According to ωB97X-D3(BJ), an intermediate of the gas-phase silylation Ir(acac)(cod) + SiHCl3 → Ir(SiCl3)(cod) + Hacac (singlet, whose only reacting bonds are the old Ir-O and the new Ir-Si; Hacac: acetylacetone (enol), acac: acetylacetonate, cod: 1,5-cyclooctadiene) has a length of the Ir–O bond that is cleaved in the reaction of 2.06 Å, a Mayer bond order (MBO) of the Ir–O bond cleaved during the reaction of 0.81, a length of the H–Si bond that is cleaved in the reaction of 2.56 Å, a Mayer bond order (MBO) of the H–Si bond cleaved during the reaction of 0.07, an Ir-Si bond distance (bond that forms during the reaction) of 2.31 Å and a Mayer bond order of the Ir–Si bond formed in the reaction of 0.91. According to ωB97X-D3(BJ), the transition state of the gas-phase silylation Ir(acac)3 + SiH4 → Ir(SiH3)(acac)2 + Hacac (singlet path; Hacac: acetylacetone (enol), acac: acetylacetonate) has a breaking iridium–oxygen bond distance of 2.03 Å, a Mayer bond order (MBO) of the Ir–O bond being broken of 0.61, a breaking hydrogen–silicon bond distance of 1.90 Å, a Mayer bond order (MBO) of the H–Si bond being broken of 0.24, a r(Ir–Si) for the bond being formed of 2.39 Å and a MBO(Ir···Si) for the bond being formed of 0.87.